mercury magnesium sulfide HgMgS2 (P3m1) / PBEsol / density: 4.998 g/cm³ / mean distance to the nearest neighbour: 2.479 Å / lattice constant a: 4.099 Å / lattice constant c: 6.599 Å / mean distance from the Mg site to its 4 nearest neighbours: 2.462 Å
tantalum tin selenide TaSnSe4, freestanding sheet / PBE (remark: doubtful: it includes the strain energy of another functional's geometry) / formation energy: -0.55 eV/atom
zirconium telluride ZrTe2, freestanding sheet, uniaxial Δa/a0 = +1%, with a the shortest lattice vector / MS2 / calculated band gap: 0.00 eV
Ca3BiPO8 (R3m) / LAK / electron effective mass: 0.34 m_e
scandium gallium aluminum nitride Sc2Ga2AlN5 (R3m) / MACE-MPA-0 (machine-learned potential) / lowest optical phonon at the zone centre (negative if imaginary): 87.86 cm⁻¹
aluminum indium phosphide Al3InP4 (P-43m), ordered variant in P-43m / PBE / lattice constant a: 5.612 Å / density: 3.004 g/cm³ / mean distance to the nearest neighbour: 2.414 Å
Heusler LuCu2In (Fm-3m), under 5 GPa / PBE / lowest optical phonon at the zone centre (negative if imaginary): 126.7 cm⁻¹
CuPt-ordered InAlP2 (R3m), -3% biaxial strain in the (0001) plane / PBE / lowest optical phonon at the zone centre (negative if imaginary): 75.04 cm⁻¹
calcium gold gallium oxide Ca2AuGaO4 (P4/mmm) / PBE+D4 / density of states within about 0.2 eV of the Fermi level: 0.147 states/eV per atom
gallium phosphide GaP (R-3m), (0001)-plane biaxial strain: +1.5% / PBEsol (remark: doubtful) / static dielectric constant: 14.1 [experiment: unstrained GaP (zincblende, F-43m): static permittivity 11.1 (298 K)]
In4Ga4SSe7 (P3m1) / LDA (remark: doubtful: it includes the strain energy of another functional's geometry) / formation energy: -0.53 eV/atom
calcium zinc oxide Ca3ZnO4 (Imm2) / PBE / electron effective mass: 0.36 m_e